{"compound": "Mo2MnFe3", "space_group": "P6_3/mmc", "method": "r²SCAN", "average net Bader charge per Mo atom [e]": 0.27, "average net Bader charge per Mn atom [e]": 0.11, "average net Bader charge per Fe atom [e]": -0.21}
{"compound": "In", "space_group": "I4_1/acd", "method": "r²SCAN", "average net Bader charge per In atom [e]": 0.00}
{"compound": "FrMn(HSO4)(SO4)·2H2O", "space_group": "P1", "method": "r2SCAN+U", "average net Bader charge per Fr atom [e]": 0.94, "average net Bader charge per Mn atom [e]": 1.64, "average net Bader charge per H atom [e]": 0.64, "average net Bader charge per S atom [e]": 4.07, "average net Bader charge per O atom [e]": -1.39}
{"compound": "CuGeSiP3", "space_group": "Cm", "method": "r²SCAN", "average net Bader charge per Cu atom [e]": 0.27, "average net Bader charge per Ge atom [e]": 0.74, "average net Bader charge per Si atom [e]": 2.03, "average net Bader charge per P atom [e]": -1.01}
{"compound": "BaMgZn", "space_group": "P21/c", "method": "r²SCAN", "average net Bader charge per Ba atom [e]": 1.06, "average net Bader charge per Mg atom [e]": 0.73, "average net Bader charge per Zn atom [e]": -1.79}
{"compound": "MnCm6Si2S14", "space_group": "P3", "method": "r²SCAN", "average net Bader charge per Mn atom [e]": 1.22, "average QTAIM charge on Cm [e]": 1.89, "average net Bader charge per Si atom [e]": 2.72, "average net Bader charge per S atom [e]": -1.28}
{"compound": "C11H23N3OS2", "space_group": "P-1", "method": "r2SCAN+rVV10", "average net Bader charge per C atom [e]": 0.28, "average net Bader charge per H atom [e]": 0.09, "average net Bader charge per O atom [e]": -1.18, "average net Bader charge per N atom [e]": -1.12, "average net Bader charge per S atom [e]": -0.26}
{"compound": "Pd5CuAl4", "space_group": "P4/mmm", "method": "r²SCAN", "average net Bader charge per Pd atom [e]": -1.52, "average net Bader charge per Cu atom [e]": 0.16, "average net Bader charge per Al atom [e]": 1.86}
{"compound": "CdCl2-type NiCl2", "space_group": "R-3m", "method": "r2SCAN+U+rVV10", "average net Bader charge per Ni atom [e]": 1.16, "average net Bader charge per Cl atom [e]": -0.58}
{"compound": "Ba4Sm2Cu2O9", "space_group": "P-4n2", "method": "r2SCAN+U", "average net Bader charge per Ba atom [e]": 1.51, "average net Bader charge per Sm atom [e]": 2.13, "average net Bader charge per Cu atom [e]": 1.03, "average net Bader charge per O atom [e]": -1.37}
{"compound": "Li3Cu3Ta2S8", "space_group": "I222", "method": "r²SCAN", "average net Bader charge per Li atom [e]": 0.90, "average net Bader charge per Cu atom [e]": 0.49, "average net Bader charge per Ta atom [e]": 2.00, "average net Bader charge per S atom [e]": -1.02}
{"compound": "C11H13Cl2N3O8", "space_group": "P2_1", "method": "r2SCAN+rVV10", "average net Bader charge per C atom [e]": 0.27, "average net Bader charge per H atom [e]": 0.22, "average net Bader charge per O atom [e]": -1.05, "average net Bader charge per N atom [e]": -1.34, "average net Bader charge per Cl atom [e]": 3.30}
{"compound": "Cu5Au2Zn4", "space_group": "C2/m", "method": "r²SCAN", "average net Bader charge per Cu atom [e]": 0.04, "average net Bader charge per Au atom [e]": -0.68, "average net Bader charge per Zn atom [e]": 0.29}
{"compound": "AgAu4Zn10", "space_group": "R-3m", "method": "r²SCAN", "average net Bader charge per Ag atom [e]": -0.50, "average net Bader charge per Au atom [e]": -0.95, "average net Bader charge per Zn atom [e]": 0.43}
{"compound": "Na2WCl6", "space_group": "P2_1/c", "method": "r2SCAN+U+rVV10", "average net Bader charge per Na atom [e]": 0.89, "average net Bader charge per W atom [e]": 2.13, "average net Bader charge per Cl atom [e]": -0.65}
{"compound": "Y2MnAuC", "space_group": "P4/mmm", "method": "r²SCAN", "average net Bader charge per Y atom [e]": 1.76, "average net Bader charge per Mn atom [e]": 0.44, "average net Bader charge per Au atom [e]": -1.91, "average net Bader charge per C atom [e]": -2.04}
{"compound": "C10H14N3O8P", "space_group": "P-1", "method": "r2SCAN+rVV10", "average net Bader charge per C atom [e]": -0.04, "average net Bader charge per H atom [e]": 0.15, "average net Bader charge per P atom [e]": 2.75, "average net Bader charge per O atom [e]": -0.67, "average net Bader charge per N atom [e]": 0.33}
{"compound": "Hf3Te2", "space_group": "I4/mmm", "method": "r2SCAN+rVV10", "average net Bader charge per Hf atom [e]": 0.73, "average net Bader charge per Te atom [e]": -1.09}
{"compound": "Y2Ir4Ga3Al", "space_group": "P-4m2", "method": "r²SCAN", "average net Bader charge per Y atom [e]": 1.86, "average net Bader charge per Ir atom [e]": -1.72, "average net Bader charge per Ga atom [e]": 0.41, "average net Bader charge per Al atom [e]": 1.92}
{"compound": "SrRuZnGa2", "space_group": "P4/mmm", "method": "r²SCAN", "average net Bader charge per Sr atom [e]": 1.41, "average net Bader charge per Ru atom [e]": -1.13, "average net Bader charge per Zn atom [e]": -0.09, "average net Bader charge per Ga atom [e]": -0.09}
{"compound": "Bi3O4Br", "space_group": "Pnna", "method": "r²SCAN", "average net Bader charge per Bi atom [e]": 1.89, "average net Bader charge per O atom [e]": -1.24, "average net Bader charge per Br atom [e]": -0.74}
{"compound": "Ag8Au3", "space_group": "C2/m", "method": "r²SCAN", "average net Bader charge per Ag atom [e]": 0.13, "average net Bader charge per Au atom [e]": -0.34}
{"compound": "La2AsTe", "space_group": "R-3m", "method": "r2SCAN+rVV10", "average net Bader charge per La atom [e]": 1.59, "average net Bader charge per As atom [e]": -1.81, "average net Bader charge per Te atom [e]": -1.36}
{"compound": "La2MgIr3P4", "space_group": "P-4m2", "method": "r²SCAN", "average net Bader charge per La atom [e]": 1.59, "average net Bader charge per Mg atom [e]": 1.63, "average net Bader charge per Ir atom [e]": -0.77, "average net Bader charge per P atom [e]": -0.62}
{"compound": "Y4Mn7Ge6", "space_group": "Im-3m", "method": "r²SCAN", "average net Bader charge per Y atom [e]": 1.57, "average net Bader charge per Mn atom [e]": 0.15, "average net Bader charge per Ge atom [e]": -1.22}
{"compound": "FrTe2O6", "space_group": "R-3m", "method": "r²SCAN", "average net Bader charge per Fr atom [e]": 0.92, "average net Bader charge per Te atom [e]": 3.24, "average net Bader charge per O atom [e]": -1.23}
{"compound": "La6Ag3Zn", "space_group": "P2_1/m", "method": "r²SCAN", "average net Bader charge per La atom [e]": 1.00, "average net Bader charge per Ag atom [e]": -1.46, "average net Bader charge per Zn atom [e]": -1.59}
{"compound": "BiNbSe2", "space_group": "R-3m", "method": "r²SCAN", "average net Bader charge per Bi atom [e]": 0.30, "average net Bader charge per Nb atom [e]": 1.50, "average net Bader charge per Se atom [e]": -0.90}
{"compound": "PtB", "space_group": "R-3m", "method": "r²SCAN", "average net Bader charge per Pt atom [e]": -0.51, "average net Bader charge per B atom [e]": 0.51}
{"compound": "La2Ir2Ge2C", "space_group": "C2/m", "method": "r²SCAN", "average net Bader charge per La atom [e]": 1.55, "average net Bader charge per Ir atom [e]": -0.72, "average net Bader charge per Ge atom [e]": -0.35, "average net Bader charge per C atom [e]": -0.96}
{"compound": "SnP4O12", "space_group": "C2/c", "method": "r²SCAN", "average net Bader charge per Sn atom [e]": 2.83, "average net Bader charge per P atom [e]": 3.89, "average net Bader charge per O atom [e]": -1.53}
{"compound": "Hf4Ru2In5", "space_group": "P2/m", "method": "r²SCAN", "average net Bader charge per Hf atom [e]": 1.39, "average net Bader charge per Ru atom [e]": -1.66, "average net Bader charge per In atom [e]": -0.45}